Calculated properties

Crystal  Symmetry  System  Theory  Remark  Quadrupolar coupling constant of ⁹¹Zr [MHz]  ∫(ρ↑ − ρ↓) dV over the atom's Voronoi cell [electrons]
HfZrO4  Pc  vacancy of O next to a vacancy of Zr, polar orthorhombic phase, Hf and Zr in alternate (001) planes, charge -1, spin 1/2, on the O site with 1 Hf and 2 Zr at a mean 2.11 Å, about C1 symmetry, nucleus: Zr with 8 O at 2.04 to 2.73 Å, 2.73 Å from the atom with the most spin  DD-PBE0 on HSE06 geometries  this charge is never the stable one  -23.2  -0.008